Q: What does PBEsol give for the band of the Si-O stretch of O bonded to Mo and Si (mixed with the Mo-O stretch of O bonded to Mo and Si; one mode per cell) at the reacting site after the step O-MoCl4* + NH3 → O-MoCl3(NH2)* + HCl (earlier: MoCl5 binds at O-H and loses Cl as HCl) on (101)-oriented alpha-cristobalite SiO<sub>2</sub> with 4.9 Q3 Si-OH surface sites per nm² (cell covering 1.6 square nanometres) (remark: not checked against measurements; the product may have lower forms)?
A: The IR intensity per cell with the field normal to the surface is 390 km/mol.

Q: What does r²SCAN+rVV10 give for the band of the bend of SiH bonded to Ge and two Si (2 modes per cell) at the reacting site after the step Si2H6(g) → Si2H5* + H* (at the two atoms of one dimer (bare Si and bare Ge)) on bare Si(001)-2×1 (cell covering 2.4 square nanometres) (remark: not checked against measurements; the product may have lower forms)?
A: The IR intensity per cell with the field normal to the surface is 0.4 km/mol.